Computed values

crystal & system & method & remark & result \\
\hline
low-density a-InGaZnO4 (ρ = 5.24 g/cm³) & Ga atom (neighbours O at 1.80, 1.85, 1.86 and 1.87 Å; nearest metal Zn at 2.98 Å; 2.5 Å from the defect) at interstitial H (charge +1; as a hydroxyl; nearest metals Ga at 2.4 Å, Ga at 2.5 Å, Zn at 2.9 Å, Zn at 3.1 Å and Ga at 3.2 Å) & HSE06 on r2SCAN geometries & such values missed their lab check; a learned potential made the glass; the sign means little, as η is near 1 & gallium-71 quadrupolar coupling C_Q -12.4 MHz; EFG asymmetry parameter η 0.96 \\
Sb_6 on α-cristobalite SiO2(101) with 4.9 F/nm² & lowest flat-lying form & r2SCAN+rVV10 & the flat form isn't level & shortest Sb-Sb distance in the cluster 2.67 angstrom; shortest interatomic distance to F in the surface 3.46 angstrom; Bader net charge on the supported cluster (positive = electron-deficient) 0.13 e; cluster net spin magnetic moment from Hirshfeld analysis 0.1 μ_B; adhesion energy of the cluster to the support, without cluster relaxation energy (positive = attractive) 0.64 eV \\